Computed values

Calculations on Cs₂LiScAs₂ [Ibam] with r2SCAN+rVV10 yield a band centre from the valence band top (filled shells, As 4p) of -1.25 eV. With r2SCAN+rVV10, we obtain for NaBa₃US₆ [R-3c] a band centre from the valence band top (filled shells, S 3p) of -1.87 eV. With r2SCAN+rVV10, we obtain for CdIn₂Te₃Se [P1] a band centre from the valence band top (filled shells, Te 5s) of -10.64 eV, an electrons per atom (filled shells, Te 5p) of 4.5, a band centre from the valence band top (filled shells, Te 5p) of -2.00 eV, an electrons per atom (filled shells, Se 4p) of 4.7 and a band centre from the valence band top (filled shells, Se 4p) of -2.42 eV. With r2SCAN, we obtain for α-AgSbS2 [C2/c] a band centre from the valence band top (filled shells, S 3p) of -2.86 eV. Calculations on RbPuGeS₄ [P-1] with r2SCAN+rVV10 yield a band centre from the valence band top (filled shells, Ge 4s) of -10.66 eV, an electrons per atom (filled shells, Ge 4p) of 2.2, an electrons per atom (filled shells, S 3p) of 4.6 and a band centre from the valence band top (filled shells, S 3p) of -2.83 eV. With r2SCAN+rVV10, we obtain for CsAcMgTe₃ [P2₁/m] a band centre from the valence band top (filled shells, Te 5s) of -9.71 eV, an electrons per atom (filled shells, Te 5p) of 4.9 and a band centre from the valence band top (filled shells, Te 5p) of -1.19 eV. Calculations on Y3In3HfSe8 [R-3m] with r2SCAN+rVV10 yield a band centre from the valence band top (filled shells, Se 4p) of -3.44 eV. Calculations on RbBe₂UCl₈ [R-3] with r2SCAN+U yield a band centre from the valence band top (filled shells, Cl 3p) of -3.73 eV.